Task: estimate the HSE06 result for N on O's site next to N on O's site in alpha-Al2O3 (R-3c) (charge -1, spin 1/2, about C1 symmetry, nucleus: Al with 5 O at 1.87 to 1.98 Å and 1 N at 1.99 Å, 4.58 Å from the atom with the most spin).
Answer: ²⁷Al quadrupolar coupling constant -2.68 MHz, electric field gradient asymmetry parameter 0.53, N↑ − N↓ in the atom's Voronoi cell 0.027 electrons, local s-channel spin population (PAW-sphere projection) 0.006 electrons, site-projected net spin of p character (PAW sphere) 0.012 electrons and atomic d spin population ρd (PAW sphere) 0.006 electrons